Q: What does PET-OMat-S (machine-learned potential) give for Co2CuAg intermetallic (P3m1)?
A: The bulk modulus is 141 GPa.

Q: What does LDA give for ordered Ta3Ge0.5Si0.5 (Pm-3) ((001) biaxial strain, ε = +1%)?
A: The near-Fermi-level density of states (DOS, window half-width ≈ 0.2 eV) is 1.080 states/eV per atom.